Computed values

KFeHf2O6 (space group Amm2) | r2SCAN+rVV10 (remark: not the ground state) | orientationally averaged effective hole mass (harmonic average): 1.822 m_e | largest local spin magnetic moment μ_spin: 3.683 μB
ReSSe, isolated sheet, with the lattice vectors of WSSe | r2SCAN+rVV10 (remark: doubtful) | work function Φ: 4.37 eV